Q: What does r2SCAN+D3(BJ) give for IAtCl₂ (P1̄)?
A: The harmonic average of the effective mass of holes over crystal directions is 0.927 m_e, the G_H is 5.79 GPa, the VRH-averaged elastic modulus E is 14.59 GPa and the isotropic Poisson ratio (VRH) is 0.260.

Q: What does r2SCAN+rVV10+SOC give for C₁₄H₂₄Ge₂ (C2/m) (remark: doubtful)?
A: The harmonic average of the effective mass of holes over crystal directions is 2.865 m_e.

Q: What does SG4 give for BaSr₃Ti₄O₁₂ (Amm2) (using the BaSr₃Zr₄O₁₂ cell parameters) (remark: doubtful)?
A: The harmonic average of the effective mass of holes over crystal directions is 1.344 m_e.

Task: estimate the GGA-PBEsol result for SrNb₂O₆ (P3̄1m) (ε_biax = -0.8% in the (0001) plane) (remark: doubtful).
Answer: harmonic average of the effective mass of holes over crystal directions 3.600 m_e

Task: estimate the r²SCAN result for InSiP (R3m).
Answer: harmonic average of the effective mass of holes over crystal directions 0.238 m_e, G_H 42.46 GPa, VRH-averaged elastic modulus E 107.0 GPa, elastic stiffness coefficient c11 132.2 GPa and elastic stiffness coefficient c12 46.57 GPa

Q: What does GGA-PBEsol give for CsGdTe₂ (P6₃/mmc)?
A: The harmonic average of the effective mass of holes over crystal directions is 0.374 m_e and the maximum site-projected spin moment is 6.769 Bohr magnetons.

Task: estimate the r²SCAN result for C₁₆H₄F₆P₂S₂ (P1̄).
Answer: harmonic average of the effective mass of holes over crystal directions 2.859 m_e

Q: What does r²SCAN give for Zn₂GeSiN₄ (I4̄) (remark: doubtful)?
A: The harmonic average of the effective mass of holes over crystal directions is 1.289 m_e.

Q: What does GLLB-SC give for zinc-blende GaN (F4̄3m) (uniaxial strain ε = +0.8% along [110])?
A: The harmonic average of the effective mass of holes over crystal directions is 0.425 m_e.
Measurements on unstrained GaN (P63mc) find a hole mass of 0.6 m_e (300 K).

Q: What does r²SCAN give for Na₂ScInCl₆ (R3) (uniaxial strain ε = +1.5% along [11̄00]) (remark: doubtful)?
A: The harmonic average of the effective mass of holes over crystal directions is 8.902 m_e.

Task: estimate the r²SCAN result for CO₂ (C2/c) (at a pressure of 6 GPa).
Answer: harmonic average of the effective mass of holes over crystal directions 2.530 m_e

Task: estimate the GGA-PBEsol result for Pb₅BeS₃Se₃ (P3m1).
Answer: harmonic average of the effective mass of holes over crystal directions 0.778 m_e

Q: What does LAK give for Al4Se4BrClI2 (P1) (remark: doubtful)?
A: The harmonic average of the effective mass of holes over crystal directions is 0.766 m_e.

Q: What does r²SCAN give for Ga₂Sc₃N₅ (C2/m) (ε_biax = +2% in the (010) plane)?
A: The harmonic average of the effective mass of holes over crystal directions is 0.474 m_e, the strain-induced change in total energy is 10.17 meV atom⁻¹ and the direction-averaged in-plane stress σ_ip (positive for tension) is 7.389 GPa.

Task: estimate the DFT-LDA result for F (I4̄3m).
Answer: harmonic average of the effective mass of holes over crystal directions 3.522 m_e

Q: What does r2SCAN+D3(BJ) give for CAtN (R3m) (using the CIN cell parameters)?
A: The harmonic average of the effective mass of holes over crystal directions is 1.329 m_e.